{"formula": "Ca-La-Rh-Au compound CaLaRhAu", "sg": "Amm2", "xc": "r2SCAN", "shear modulus [GPa]": 25.3, "Young's modulus [GPa]": 67.4, "Poisson ratio": 0.33, "density [g/cm³]": 8.13, "hydrostatic bulk modulus [GPa]": 66.8, "universal anisotropy index": 0.19}
{"formula": "Pd-Pt-Zn compound Pd6PtZn", "sg": "Fm-3m", "xc": "r2SCAN", "states at the Fermi level [per eV per atom]": 1.39}
{"formula": "strontium iridium gold antimonide (Sr2Ir3AuSb4)", "sg": "P-4m2", "xc": "r2SCAN", "permittivity at 633 nm (ε1)": -3.8, "permittivity at 633 nm (ε2)": 9.9}
{"formula": "lithium barium zirconium sulfide (Li2BaZrS4)", "sg": "I-42m", "xc": "HSE06", "calculated band gap [eV]": 3.62}
{"formula": "barium rhodium nitride (Ba2RhN2)", "sg": "I4/mmm", "xc": "r2SCAN", "nearest neighbours (Rh–N) [Å]": 1.84, "nearest neighbours (Ba–N) [Å]": 2.83}
{"formula": "Ni-Au-Ga compound Ni3Au2Ga2", "sg": "R-3m", "xc": "r2SCAN", "mean Bader charge (Ni) [e]": -0.08, "mean Bader charge (Au) [e]": -0.37, "mean Bader charge (Ga) [e]": 0.49}
{"formula": "Ba1 Hf4 O24 P6", "sg": "R-3", "xc": "r2SCAN", "distance to the next valence band [eV]": 0.00}
{"formula": "La-Pt-Zn compound La3Pt8Zn", "sg": "R3m", "xc": "r2SCAN", "mean Bader charge (La) [e]": 1.61, "mean Bader charge (Pt) [e]": -0.64, "mean Bader charge (Zn) [e]": 0.32}
{"formula": "Ca2ZnSbN", "sg": "P4/mmm", "xc": "r2SCAN", "volume [Å³ per atom]": 20.0}
{"formula": "La-Pd-Ag compound LaPdAg4", "sg": "F-43m", "xc": "r2SCAN", "remark": "metallic, and in good metals electrons carry most of the heat", "bulk over shear modulus": 3.45, "longitudinal sound speed [km/s]": 3.71, "transverse sound speed [km/s]": 1.70, "mean sound speed [km/s]": 1.91, "Debye temperature [K]": 210, "minimum lattice thermal conductivity [W/(m K)]": 0.54}
{"formula": "Sr4LaFe4CrO15", "sg": "Cm", "xc": "r²SCAN+U", "electron density of states mass [m_e]": 3.5, "effective density of conduction states at 300 K [per cm³]": 1.7e+20, "distance to the next conduction band of its spin [eV]": 0.11, "hole mass [m_e]": 5.9, "hole density of states mass [m_e]": 7.6, "effective density of valence states at 300 K [per cm³]": 5.2e+20}
{"formula": "thallium lead dysprosium chloride (TlPbDyCl6)", "sg": "P-31c", "xc": "r²SCAN+rVV10", "volume [Å³ per atom]": 32.3}
{"formula": "cesium zinc thallium antimonide (CsZn2TlSb2)", "sg": "P-3m1", "xc": "r²SCAN+rVV10", "mean electron effective mass [electron masses]": 0.26}
{"formula": "uranium hafnium zirconium nitride (U3Hf2ZrN6)", "sg": "C2/m", "xc": "r2SCAN", "electrons per atom (filled shells, U 6d)": 2.0, "band centre from the Fermi level (filled shells, U 6d) [eV]": -3.47, "electrons per atom (filled shells, U 5f)": 2.9, "band centre from the Fermi level (filled shells, U 5f) [eV]": -1.08, "electrons per atom (filled shells, Hf 5d)": 2.2, "band centre from the Fermi level (filled shells, Hf 5d) [eV]": -4.27}
{"formula": "silver gold fluoride (Ag5AuF8)", "sg": "I-4", "xc": "r2SCAN", "bulk over shear modulus": 5.00, "longitudinal sound speed [km/s]": 2.86, "transverse sound speed [km/s]": 1.14, "mean sound speed [km/s]": 1.29, "Debye temperature [K]": 159, "minimum lattice thermal conductivity [W/(m K)]": 0.49}
{"formula": "Y2Au3Zn4Al", "sg": "P-4m2", "xc": "r2SCAN", "volume [Å³ per atom]": 18.9}
{"formula": "scandium iridium silicide (ScIr2Si)", "sg": "Cmcm", "xc": "r2SCAN", "reflectance (450 nm) [%]": 50, "reflectance (550 nm) [%]": 48, "reflectance (633 nm) [%]": 45, "reflectance (650 nm) [%]": 44}
{"formula": "caoxite (CaC2O4·3H2O)", "xc": "r²SCAN+rVV10", "bulk modulus [GPa]": 30}
{"formula": "Y-Ni-Pt-Zn compound Y3NiPt2Zn3", "sg": "P-62m", "xc": "r2SCAN", "electrons per atom (filled shells, Y 4d)": 2.3, "band centre from the Fermi level (filled shells, Y 4d) [eV]": -2.70, "electrons per atom (filled shells, Ni 3d)": 9.0, "band centre from the Fermi level (filled shells, Ni 3d) [eV]": -1.72, "electrons per atom (filled shells, Pt 5d)": 9.1, "band centre from the Fermi level (filled shells, Pt 5d) [eV]": -3.66}
{"formula": "Ba8Bi5F", "sg": "I-4", "xc": "r²SCAN+rVV10", "nearest neighbours (Ba–F) [Å]": 3.26, "nearest neighbours (Ba–Bi) [Å]": 3.44}
{"formula": "strontium aluminum plutonium oxide (SrAlPuO6)", "sg": "P-31c", "xc": "r2SCAN", "magnetisation [T]": 0.092}
{"formula": "Ni-Ga-Al compound Ni6GaAl5", "sg": "Cmmm", "xc": "r2SCAN", "field gradient Vzz (Ga) [×10²¹ V/m²]": -0.08, "field gradient's asymmetry (Ga)": 0.61, "quadrupole coupling size (Ga) [MHz]": 0.332, "highest NQR line (Ga) [MHz]": 0.176}
{"formula": "cesium strontium mercury chloride (Cs2SrHgCl6)", "sg": "Fm-3m", "xc": "r²SCAN+rVV10", "electron density of states mass [m_e]": 0.48, "effective density of conduction states at 300 K [per cm³]": 8.2e+18, "distance to the next conduction band [eV]": 2.64, "hole mass [m_e]": 1.2, "hole density of states mass [m_e]": 8.9, "effective density of valence states at 300 K [per cm³]": 6.7e+20}
{"formula": "BaMgS2", "sg": "Cmcm", "xc": "r²SCAN+rVV10", "volume [Å³ per atom]": 26.0}